DFT results

Se$_{5}$Ti$_{3}$ (#15), [010] axis strained uniaxially by +1.2%; r2SCAN meta-GGA; longest distance from Se to its first shell of neighbours 2.669 Å; mean transverse strain -0.289 %
Cu6V2S4TeSe3 (Cm), +0.5% biaxial strain in the (001) plane; r2SCAN meta-GGA; longest distance from Se to its first shell of neighbours 2.437 Å; strain normal to the (001) plane -0.391 %
ISbSe (#62), (001)-plane biaxial strain: +0.75%; r2SCAN+D3(BJ); longest distance from Se to its first shell of neighbours 2.812 Å; strain normal to the (001) plane -0.660 %
Mg$_{2}$Pb$_{3}$S$_{3}$Se$_{2}$ (#44), at 4 gigapascals; HSE06 hybrid DFT; longest distance from Se to its first shell of neighbours 2.934 Å; change in volume -6.074 %
C$_{2}$HgN$_{2}$Se$_{2}$ (#14), [010] axis strained uniaxially by -2%; HSE06+D3; longest distance from Se to its first shell of neighbours 1.820 Å; mean transverse strain 0.518 %
PS$_{2}$Sc$_{4}$Se (#10), (100)-plane biaxial strain: +2%; r2SCAN meta-GGA; longest distance from Se to its first shell of neighbours 2.765 Å; strain normal to the (100) plane -1.639 %
V2SSe3 (Pmn21), +1.5% biaxial strain in the (001) plane; r2SCAN+rVV10; longest distance from Se to its first shell of neighbours 2.611 Å; strain normal to the (001) plane -1.276 %
VReSe₃Te (#6), -1% biaxial strain in the (001) plane; r2SCAN+D3(BJ); longest distance from Se to its first shell of neighbours 2.610 Å; strain normal to the (001) plane 1.339 %